Calculated properties

clean (111) surface of copper in comparison with amorphous SiO2 bearing 4.1 OH per square nanometer, initial uptake of (cyclopentadienyl)tris(dimethylamido)hafnium after the inhibitor pivalic acid (100 Pa; a layer with a one-molecule gap in each cell wherever it stays), precursor pressure at the surface 10 Pa
functional: transition-state theory on optB88-vdW//r2SCAN+rVV10 (no better than guessing on published processes)
remark: r2SCAN+rVV10 missed its lab check on sticking probabilities; first steps on ideal surfaces, not a film's selectivity; one patch of a glass that a learned potential made; the limits are for a further step that takes 1 s or no time; the slab has a lower form; this approach missed its lab check on selectivity; uptake on Cu(111) is rough; uptake on SiO2 is rough
lower bound on log10 of the ratio of uptake rates, Cu(111) to SiO2, at 150 °C: -10.0
upper limit of log10 of the uptake rate on Cu(111) over that on SiO2 at 150 °C: 0.0